DFT results

formula, space group, functional, lowest optical phonon at the zone centre (negative if imaginary) [cm⁻¹]
BaO4Br2, Ccce, HSE06+D3, 60.40
In2N, R-3m, HSE06+D3(BJ), 41.05